DFT results

Ag5Ge2 [R-3m], under biaxial strain of -1% in the (10-10) plane
functional: RPBE
N(E) within ~0.2 eV of EF: 0.312 states/eV per atom